Crystal, Symmetry, Theory, Shear modulus [GPa], Young's modulus [GPa]
antiperovskite Ca3OPb, -, r²SCAN, 50.4, 117
Tl2Ag2SnTe4, P2/c, r2SCAN+rVV10, 8, 23
B4Os5Re2, "R-3m, No. 166", r²SCAN, 245, 605
BFeNb, "P-62m, No. 189", PBE, 162.3, 403